Simulation summary

Within r2SCAN, Cu2 Si1 Te3 (Cc, monoclinic) (temperature: 600, carriers: electrons, doping: 19) is found to have a relative permittivity ε_r (static, AMSET input) of 15.9, an effective polar optical phonon energy of 27 meV and a longitudinal elastic constant c_l (input to AMSET) of 96 GPa. Within phonons at Γ and the response to a field (r2SCAN+rVV10), K3 P1 (P63/mmc, hexagonal) is found to have a relative permittivity ε_r (static, AMSET input) of 11.8 and an effective polar optical phonon energy of 21 meV. TlBrF (Pm) was studied in phonons at Γ and the response to a field (r2SCAN), where its relative permittivity ε_r (static, AMSET input) equals 11.7 and its effective polar optical phonon energy equals 15 meV. Within phonons at Γ and the response to a field (r2SCAN+rVV10), In2 Se2 Te1 (I41md, tetragonal) is found to have a relative permittivity ε_r (static, AMSET input) of 8.8 and an effective polar optical phonon energy of 18 meV.